Calculated properties

| Formula | Symmetry | Case | Functional | Remark | Result |
|---|---|---|---|---|---|
| Zn2Ga3AlO8 | R-3m | neutral Zn vacancy, 28-atom cell, from the pure elements | RPBE | doubtful: it includes the strain energy of another functional's geometry | formation energy E$_f$ 6.08 eV |
| CuAu-ordered InGaSb2 | P-4m2 | - | SevenNet-l3i5 (machine-learned potential) | - | Hill-averaged shear modulus G$_H$ 14.84 GPa; Young's modulus E in the Hill approximation 38.64 GPa; ΔE$_{mix}$ vs. F-43m InSb and F-43m GaSb -1.185 meV/atom; ν$_{VRH}$ 0.302; longitudinal sound velocity v$_l$ (polycrystalline) 3.121 km s⁻¹; transverse sound velocity v$_t$ of the polycrystalline aggregate 1.663 km s⁻¹ |
| Ga$_2$AlN$_3$ | No. 156 | carbon-for-nitrogen substitution (next to 3 Al and 1 Ga), substitution level 1/12 | PBE | - | unit cell dimension a 3.192 Å; c-axis lattice parameter 7.849 Å; avg. dopant–NN distance (4 neighbors) 1.980 Å; ΔV$_{atom}$/V$_{atom}$ 1.336 % |
| Sn$_2$PbGe$_5$Te$_2$Se$_6$ | No. 8 | - | rVV10 | - | average bond length from Ge to its 3 closest atoms 2.705 Å; average bond length from Pb to its 3 closest atoms 3.022 Å |